DFT results

DFT (r2SCAN) predicts that CaCdHP [R-3m] has a lowest optical phonon at the zone centre (negative if imaginary) of 72.40 cm⁻¹. PET-OMat-S (machine-learned potential) gives GaHfNi6 [P4/mmm] a lowest optical phonon at the zone centre (negative if imaginary) of 121.9 cm⁻¹.